{"compound": "SrPt2GaAl", "space_group": "I-4m2, #119", "system": "Pd_Pt defect, 1 in 10", "method": "HSE06", "N(E) within ~0.4 eV of EF [states/eV per atom]": 0.382}
{"compound": "Sr2PtZn3Ga4", "space_group": "C222", "system": "Au substituting for Zn (5-fold site), 1 in 9", "method": "BEEF-vdW", "remark": "doubtful: it includes the strain energy of another functional's geometry", "ΔE_sub [eV]": -0.58}